Calculated properties

CrMnZn (space group Imm2) by r²SCAN -> interband ε2 (0.5 eV) 0.20, interband ε2 (0.75 eV) 4.2, interband ε2 (1 eV) 11, interband ε2 (1.25 eV) 18, interband ε2 (1.5 eV) 20, interband ε2 (2 eV) 19
orthorhombic Sc2MnCo2 (space group Immm, no. 71) by r²SCAN -> absorption of a small sphere in water (400 to 700 nm) 13 μm²/μm³, absorption of a small sphere in water (700 to 1350 nm) 4.9 μm²/μm³
monoclinic W3Al2Si4 (space group C2, no. 5) by r²SCAN -> elastic constant (C46) -5.1 GPa
In4I3Br (space group P2/c) by r2SCAN+rVV10 -> field gradient Vzz (Br) 4.65 ×10²¹ V/m², field gradient's asymmetry (Br) 0.73, quadrupole coupling size (Br) 34.7 MHz, highest NQR line (Br) 18.8 MHz
monoclinic SnTaNbO6 (space group Cm, no. 8) by r²SCAN -> mean electron effective mass 1.20 electron masses
monoclinic Rb3U2Ge2O11 (space group P21/c, no. 14) by r2SCAN+U -> electrons per atom (filled shells, Rb 4p) 6.0, band centre from the valence band top (filled shells, Rb 4p) -10.08 eV, electrons per atom (filled shells, U 6d) 1.6, band centre from the valence band top (filled shells, U 6d) -4.01 eV, electrons per atom (filled shells, U 5f) 2.5, band centre from the valence band top (filled shells, U 5f) -2.20 eV
trigonal YMgZn2Ga2 (space group P-3m1, no. 164) by r²SCAN -> field gradient Vzz (Zn) 5.93 ×10²¹ V/m², field gradient's asymmetry (Zn) 0.00, quadrupole coupling size (Zn) 17.5 MHz, highest NQR line (Zn) 5.24 MHz, field gradient Vzz (Ga) 8.60 ×10²¹ V/m², field gradient's asymmetry (Ga) 0.00
tetragonal Mg4Te3Se (space group P-4m2, no. 115) by HSE -> calculated least direct gap 3.06 eV, calculated band gap with spin-orbit coupling 2.78 eV, calculated least direct gap with spin-orbit coupling 2.78 eV
rock salt EuTe by r2SCAN+rVV10 -> site moments (Eu) 6.89 μB, site moments (Te) -0.07 μB [experiment: ordered moment = 6.94 μB (NaCl type, for Eu, extrapolated to 0 K)]
orthorhombic Cu2ZrGe (space group Cmcm, no. 63) by r²SCAN -> unscreened plasma energy of free electrons 3.33 eV, least unscreened plasma energy over polarisations 2.89 eV, lowest plasmon 16.44 eV, sunlight absorbed by an opaque piece 46 %, daylight through a 10 nm film 20 %, width of hyperbolic range 0.00 eV
monoclinic Sr4RhAg (space group C2/c, no. 15) by r²SCAN -> mean Bader charge (Sr) 1.05 e, mean Bader charge (Rh) -2.17 e, mean Bader charge (Ag) -2.04 e
tetragonal Sc4Ni3Cu (space group P4/mmm, no. 123) by r²SCAN -> nearest neighbours (Sc–Ni) 2.72 Å, nearest neighbours (Sc–Cu) 2.79 Å
trigonal Sc3Cu8Ag (space group P3m1, no. 156) by r²SCAN -> interband ε2 (3 eV) 11, interband ε2 (5 eV) 6.0
Nb6WRh (space group I4/mmm) by r²SCAN -> field gradient Vzz (W) -30.5 ×10²¹ V/m², field gradient's asymmetry (W) 0.00, field gradient Vzz (Rh) 1.82 ×10²¹ V/m², field gradient's asymmetry (Rh) 0.00
rhombohedral Na4GaRh3S8 (space group R-3m, no. 166) by r²SCAN -> mean Bader basin volume (Na) 9.0 Å³, mean Bader basin volume (Ga) 10.5 Å³, mean Bader basin volume (Rh) 14.3 Å³, mean Bader basin volume (S) 24.5 Å³
tetragonal TiPd9Sb2 (space group P4/mmm, no. 123) by r²SCAN -> colour CIELAB (L*) 83, colour CIELAB (a*) 0.00, colour CIELAB (b*) 3, colour CIELAB (C*) 3